First-principles data

Within r2SCAN+rVV10, La4GaNTe in Cmcm is found to have a N quadrupolar coupling magnitude of 1.64 MHz, a highest N NQR frequency of 1.25 MHz, a Vzz(Te) of -7.99 ×10²¹ V/m² and a ηQ(Te) of 0.72. Ti2NbFe9 in R-3m was studied in r²SCAN, where its average QTAIM atomic volume of Ti equals 10.8 Å³, its average QTAIM atomic volume of Nb equals 15.8 Å³ and its average QTAIM atomic volume of Fe equals 13.4 Å³. Within r²SCAN, LaRh6SiAs3 in P-6m2 is found to have a plasma frequency ωp of 3.33 eV, a Fermi-surface rms average of vF of 3.73 ×10⁵ m/s, an electrical resistivity times electron MFP of 17.5 ×10⁻¹⁶ Ω m², a smallest principal plasma frequency of 3.28 eV, a largest principal value of ωp of 3.35 eV and a ρ × λ (best axis) of 17.4 ×10⁻¹⁶ Ω m². Within r²SCAN, RbAgCeF6 in P312 is found to have a volume per atom of 21 Å³ per atom. The 119Sn Mössbauer effect in Rh5SnP in P4/mmm was studied in r²SCAN, where its Sn isomer shift δ (vs. CaSnO3 or SnO2) equals 1.24 mm/s, its ΔEQ(Sn) equals 0.11 mm/s, its Vzz(Sn) equals -1.32 ×10²¹ V/m² and its ηQ(Sn) equals 0.00. In3Sn2 in Immm was studied in r²SCAN, where its ε′(633 nm) equals -36 and its imaginary part of the dielectric constant at a wavelength of 633 nm equals 23. Ca2YSn9 in P4/mmm was studied in r²SCAN, where its compression modulus equals 54 GPa. Within r²SCAN, Ni2GeSi in Pmn21 is found to have an electronic density of states at the Fermi level N(EF) of 0.27 per eV per atom. Within r²SCAN, Ba7Rh2Ag2 in P-1 is found to have a nearest-neighbour spacing d(Ag–Ag) of 2.91 angstrom, a nearest-neighbour bond length d(Ba–Rh) of 3.00 angstrom and a nearest-neighbour bond length d(Ba–Ag) of 3.46 angstrom. Zr2TaRu in Imm2 was studied in r²SCAN, where its interband ε2 at 3 eV equals 19 and its interband ε2 at 5 eV equals 14. Ag2Nb3AsS6 in Amm2 was studied in r²SCAN, where its interband ε2 at 3 eV equals 14 and its interband ε2 at 5 eV equals 12. Within r²SCAN, Y2BiFeO7 in Imma is found to have an average iron spin moment with its induced spin polarisation included of 4.84 Bohr magnetons.